A neutral In-on-Rh antisite defect (In_{Rh}) in InRhSrZn [R3m, #160] (32-site supercell, all Δμ = 0 relative to the elemental phases) was studied in HSE (remark: doubtful: it includes the strain energy of another functional's geometry), where its formation energy equals 1.04 eV.

Fe₄Ge₆Hf [I4̄2m, #121] was studied in r²SCAN, where its volume equals 14.5 Å³ per atom.

Within GGA-PBEsol, MgO₆Sc₂Sn [P3̄m1, #164] is found to have a mean electron effective mass of 0.54 electron masses.

Within HSE, Ti4AuC2Sb [P-6m2] is found to have a density of states within about 0.2 eV of the Fermi level of 0.425 states/eV per atom.

Within r2SCAN+SOC, the (010) surface of Sr3In4Ga2 [C2/m] (7.3 Å film) is found to have a density of states within about 0.2 eV of the Fermi level of 0.657 states/eV per atom.

Within HSE, a neutral Pt vacancy (V_{Pt}) in MgPtSn [F4̄3m, #216] (24-site supercell, all Δμ = 0 relative to the elemental phases) (remark: doubtful: it includes the strain energy of another functional's geometry) is found to have a formation energy of 2.54 eV.

Within HSE, chromium tetraphosphide [C2/c, #15] (remark: doubtful) is found to have a calculated band gap of 0.59 eV.

the InPt₂Y₂ (100) surface [P4/mbm, #127] (11.5 Å slab) was studied in GGA-PBEsol, where its work function equals 3.24 eV.